Computed values

[r2SCAN] TiTaGe2 (P4/mmm): theoretical electronic band gap = 0.00 eV
[PBEsol] CuRhAs (P-62m): theoretical electronic band gap = 0.00 eV